DFT results

crystal & system & method & remark & result \\
\hline
non-crystalline SiO2 with 4.1 surface OH per nm² & reaction O-SiHCl2* + H2O → O-SiHCl(OH)* + HCl (co-reactant's ligand exchange; following O-H* + SiHCl3 → O-SiHCl2* + HCl; the grafted Si is bonded to one O of the surface), slab model with a 1.45 nm² lateral cell & r2SCAN+rVV10 & one patch of a glass that a learned potential made & product-state bond length of the newly formed Si–O bond 1.63 angstrom; product-state bond length of the newly formed H–O bond 0.97 angstrom \\
β-Si3N4 (0001) slab with 6.0 surface NH2 and 6.0 surface NH per square nanometer & etch step (*N)2(*NH)Si(NH2) + H2O(g) → (*N)2(*NH)Si(OH) + NH3(g) (H2O replacing NH2), periodic surface cell, 1.50 nm² in area & r2SCAN+rVV10 & - & length of the Si–O bond formed in the reaction, in the product geometry 1.64 angstrom \\